{"compound": "La₉Co₂NiBi₃", "space_group": "P3̄m1, no. 164", "method": "N12", "density of states within about 0.4 eV of the Fermi level [states/eV per atom]": 1.129}